Calculated properties

According to GGA-PBEsol, the band of the antisymmetric deformation of CH3 bonded to Si (6 modes per cell) at the reacting site after the step O-H* + SiMe3(NMe2) → O-SiMe3* + HNMe2 on α-quartz SiO2(0001) (9.7 geminal silanols nm⁻²) (cell covering 1.4 square nanometres) (remark: not checked against measurements; the product may have lower forms; rough, from few k-points) has an infrared intensity per cell, sum of the two in-plane polarizations of 4.3 km/mol.
At the PBEsol on r²SCAN+rVV10 geometries level, free-standing wz-AlN(0001) (bulk space group P6_3mc, thickness of 6 cation layers) (2×2 cell, with 1 × (F⁻ added on the positive face and H⁺ added on the negative face) per 33 Å² cell, faces named by its polarization as cut) (remark: not checked against measurements; the film left that phase as it relaxed, and what it became depends on the search; sensitive to the arrangement of H) shows a difference in vacuum energy level, positively poled face minus negatively poled face of 3.68 eV.
According to RPBE//rev-vdW-DF2, CHOH on EtCp-precovered Ir(111) (1.2 EtCp/nm²) (1.61 nm² of surface per periodic cell) (remark: the same calculation in rev-vdW-DF2 missed its lab check on clean surfaces) has a formation energy referenced to gas-phase CH4, H2O and H2 of 1.69 eV.
At the HSE06 level, a Ge-on-La substitution adjacent to a F-on-O substitution (Ge_La–F_O) in hexagonal La2O3 (charge +1, spin 1/2, on the O site with 6 La at a mean 2.73 Å, about Cs symmetry, nucleus: F with 5 La at 2.54 to 2.91 Å, part of the defect, 3.3 Å from the atom with the most spin) (remark: this charge is never the stable one; in a test radical the isotropic part was over 25% off the all-electron value) shows an isotropic ¹⁹F hyperfine coupling constant of 36.1 MHz and a ¹⁹F axial hyperfine parameter (A∥ − a_iso)/2 of 6.49 MHz.
At the r²SCAN+rVV10//rev-vdW-DF2 level, the reaction HCOOH* → HCO* + OH* on Ru(0001) precovered with 1.9 (MeCp) per nm² (1.59 nm² of surface per periodic cell) (remark: the same calculation in rev-vdW-DF2 missed its lab check on clean surfaces' barriers) shows an energy barrier for the surface reaction from the adsorbed initial state of 0.29 eV.
According to r²SCAN, an O atom (bonded to 4 In; 3.06 Å from the defect) at an O vacancy holding two H (charge 0; as two H on metals; the missing O was bonded to 3 In and 1 Zn; nearest metals In at 2.0 Å, In at 2.1 Å, In at 2.4 Å, Zn at 2.7 Å and In at 3.3 Å) in amorphous In-Zn oxide (In:Zn = 2:1) (remark: not checked against measurements; a learned potential made the glass; with the core hole its sign may differ) has an initial-state O 1s binding energy relative to the average for oxygen in the defect-free film of -0.04 eV and an initial-state contribution to the O 1s binding energy shift, referenced to the same atom with no defect present of 0.04 eV.
At the ωB97M-V/SMD//B3LYP-D4 level, the transformation of H3PO4 plus SiF(OH)2(CH2SiH3) into SiH3(CH3) plus SiF(OH)2(OP(O)(OH)2) under aqueous conditions (solutes in molecular (undissociated) form, 1 M in pure water, implicit solvation only) (remark: checked against only a few measurements) shows a ΔG at 25 °C of -77.2 kJ mol⁻¹ and an electronic reaction energy of -81.6 kJ mol⁻¹.
At the HSE06-D3(BJ)//r²SCAN+rVV10 level, the etch step *AlF2 + *O + HF(g) + HF(g) → *AlF2-F + *O-H + HF(g) (HF splitting its H-F bond over AlF2 and O, with a second HF as the proton's relay) on α-Al2O3(0001) fluorinated to 5.1 terminal F and 5.1 bridging F per nm² (computational cell spanning 1.37 nm² in the surface plane) (remark: not checked against measurements; a better way to the gas may need less; other bonds change too; the product isn't quite the equation's) shows an E_des of the gaseous product of 0.54 eV.
At the harmonic transition-state theory on optB88-vdW//rev-vdW-DF2 level, the reaction Sc(N(CH3)2)3* → Sc(N(CH3)2)2* + N(CH3)2* on Sc/Si-terminated ScSi(010) (axes c < a < b) (remark: the same calculation in rev-vdW-DF2 missed its lab check on barriers) shows a log10 k_f(200 °C) in s⁻¹ of 3.1, a log10 k_f(300 °C) in s⁻¹ of 4.9, a log10 k_f(400 °C) in s⁻¹ of 6.1, a base-10 logarithm of the per-site reverse rate constant in s⁻¹ at 300 °C and unit coverages of 11.7 and a log10 γ at 300 °C, γ = reaction probability per gas-surface collision of 0.0.
At the HSE06 at r²SCAN's lattice level, an Al-on-Sc substitution (Al_Sc) in bixbyite Sc2O3 (charge -1, C1 but nearly S6 symmetry, atom: the defect's Al, with 6 O as neighbours) shows an Einstein frequency along the stiffest axis (all other atoms fixed) of 412 1/cm.
According to B2GP-PLYP-D3(BJ)//ωB97X-D3(BJ), gaseous LaCl3(PMe3) (name: trichloro(trimethylphosphine)lanthanum) (remark: not checked against measurements) has a vertical ionization energy of 9.62 eV, an adiabatic ionization potential of 8.28 eV, a vertical electron affinity of 0.22 eV, an EA (adiabatic) of 0.70 eV and a vertical detachment energy of the anion of 1.16 eV.
At the r²SCAN level, a vanadium-on-Ir substitution in IrO2 [P42/mnm] (remark: not checked against measurements) shows a solution energy of V relative to bulk V and bulk Ir of -5.02 eV.
According to G0W0@ωB97X-D3(BJ)//ωB97X-D3(BJ), gaseous GaHF (name: fluorohydridogallium) (remark: not checked against measurements) has a binding energy of occupied level 1, counted from the highest, with levels of like energy grouped of 9.0 eV, a binding energy of occupied level 2, counted from the highest, with levels of like energy grouped of 12.7 eV, a binding energy of occupied level 3, counted from the highest, with levels of like energy grouped of 13.5 eV, a binding energy of occupied level 4, counted from the highest, with levels of like energy grouped of 13.9 eV, a binding energy of occupied level 5, counted from the highest, with levels of like energy grouped of 14.3 eV and a binding energy of occupied level 6, counted from the highest, with levels of like energy grouped of 15.8 eV.
At the one-shot HSE06 on r²SCAN+rVV10 orbitals and geometries level, a free-standing (001) slab of antipolar orthorhombic (Pbca) ZrO2 with 6 cation layers (Miller indices referred to the 10.1 × 5.3 × 5.1 Å cell, unpassivated, 1 Si_Zr per 53 Å² surface cell, dopants in the middle layers) (remark: not checked against measurements; the k-mesh can miss a band edge) shows an ionization energy of the surface with the higher vacuum level of 7.68 eV, a lower of the two faces' vacuum levels minus the valence band edge energy of 7.43 eV, an electron affinity χ on the side with the higher vacuum level of 2.69 eV, an electron affinity E_ea of the termination with the lower vacuum energy of 2.43 eV and a calculated E_g (counting any surface states) of 4.99 eV.
According to binary-encounter-Bethe (BEB) theory on Hartree-Fock orbitals with an ωB97M-V threshold, gaseous SnH2(OH) (name: dihydrido(hydroxo)tin) (remark: this method missed its lab check) has a maximum total EI cross section of 6.44 Å².
According to HSE06-D3//r²SCAN+rVV10, RuO4 on fluorinated rutile TiO2(110) (5.2 terminal F and 5.2 bridging F per nm²) (non-dissociative adsorption, θ = 0.87 nm⁻²) (remark: not checked against measurements; depends on the slab's thickness; the surface is metastable, as it has a lower form) has an adsorption energy (negative if bound) of -0.45 eV.
According to LDA, the polar Pca2₁ phase of HfO2 with 3.12 cat.% Al and 3.12 cat.% P (0 GPa, one Hf30AlPO64 quasirandom supercell, spatially uniform +P to −P switching, tetragonal pathway) (remark: not checked against measurements; a more distorted form of the stress-free polar phase is lower; the tetragonal structure is distorted) has a polarization switching barrier of 48.0 meV per formula unit, an E_reversed − E_initial (dopants fixed in place) of -5.5 meV per formula unit and a c-axis spontaneous polarization, half the polarization change on switching of 49.0 μC/cm2.
At the r²SCAN molecular dynamics level, a recoiling Sb atom in GaSb [F-43m] (bonded to 4 Ga, 144-atom cell at 0 K, kicked along [1 0.08 0.09], 55° from pointing at a bonded neighbour, on a line that passes 1.6 Å from the Ga atom 4.8 Å ahead, one trajectory after a recoil of 13.1 eV) shows a distance between the recoiling atom and its original site 866.12 fs into the recoil of 2.26 Å, a distance between the recoiling atom and its original site 1293.57 fs into the recoil of 2.23 Å and a distance between the recoiling atom and its original site 1938.57 fs into the recoil of 2.32 Å.
According to ωB97M-V//r²SCAN+rVV10, SiH2(NEt2)2 adsorbed on bare rutile SnO2(110) (non-dissociative adsorption, θ = 0.58 nm⁻²) (remark: not checked against measurements; depends on the slab's thickness; at best metastable, as a reacted form is lower in r2SCAN+rVV10) has an adsorption energy (negative if bound) of -1.95 eV.
According to r²SCAN+rVV10 on rev-vdW-DF2 geometries, an ordered monolayer of the thiol C7H8S (R-SH → RS* + ½ H2, R = benzyl) on bare Pt(111) (4.28 molecules per nm², 2 per cell) (remark: not checked against measurements) has an average reaction energy per adsorbate (uncoated surface and gas as reference, negative = favourable) of -2.10 eV and a substrate work function before coating of 5.84 eV.
According to HSE06//r²SCAN+rVV10, an isolated Ge atom on F–Si(111) with one F bonded to every outermost Si atom (remark: the same calculation in r2SCAN+rVV10 missed its lab check on barriers; the adatom is metastable, as it's lower once it enters or rearranges the surface; an idealized termination) has a lowest hopping diffusion barrier of 0.165 eV.
According to GGA-PBEsol, an α-PbO2-type TiO2 supercell of 16 formula units with 1 Ti replaced by Lu and another 1 by Ta (stress-free, lowest-energy arrangement identified) (remark: the same calculation in r2SCAN+rVV10 missed its lab check; the rutile cell can't hold a distortion that may lower it; these methods wrongly put other TiO2 phases below rutile; the α-PbO2-type cell's phonons weren't tested) has a relative phase energy E − E(rutile) of -37.0 meV per formula unit.
According to HSE06-D3(BJ) on r²SCAN+rVV10 geometries, an antiparallel bilayer of CdI2-type ZnBr2 on GaSe in AbbA CbA stacking (stacking listed bottom to top, anions in uppercase, layers strained to a common in-plane lattice constant) (remark: not checked against measurements; sensitive to the layer spacing, which this method didn't relax) has a relative energy ΔE referenced to AbbA BaC stacking of -2.42 meV per unit cell.
According to HSE06, a Si dangling bond (backed by three Si, a centre of the Pb family) near the interface of SiO2 on Si0.75Ge0.25(110) strained to Si (0.9 Å into the Si0.75Ge0.25 from interface 1, total charge 0, reaction: Si• + HCl → Si-Cl + H) (remark: one path at one site in one model; not checked against measurements) has a reaction energy from isolated reactants to isolated products of 0.83 eV.